Formula & Symmetry & Case & Theory & Result \\
\hline
Ta3W2Mo3 & Immm & (010) surface, 4.5 Å film & PBEsol & specific surface energy 3.16 J/m2 \\
orthorhombic ordered Ta$_{0.6}$Nb$_{0.4}$C(010) slab & Immm, orthorhombic & 4.4 Å film & r2SCAN & vacuum work function 3.21 eV \\
tetragonal ScFe$_{4}$Si$_{2}$ & P4$_{2}$/mnm, tetragonal & V$_\text{Sc}$[0], 28-atom cell, from the pure elements & PBEsol & E$_{f}$ 4.28 eV \\
monoclinic CoAuCu$_{4}$Sn$_{6}$(100) slab & C2/m, monoclinic & 12.5 Å film & SG4 & vacuum work function 4.36 eV \\